HSE run on wurtzite AlN (P63mc), pair made of Ti at the Al position and interstitial H, charge -2, spin 1, about Cs symmetry, nucleus: N with 3 Al at 1.81 to 1.84 Å and 1 Ti at 2.19 Å, 2.19 Å from the atom with the most spin finished: principal ¹⁴N hyperfine value (smallest in size) = -1.67 MHz, principal ¹⁴N hyperfine value (middle in size) = -1.77 MHz, principal ¹⁴N hyperfine value (largest in size) = -3.17 MHz, core-polarization part of the isotropic ¹⁴N hyperfine coupling = -0.22 MHz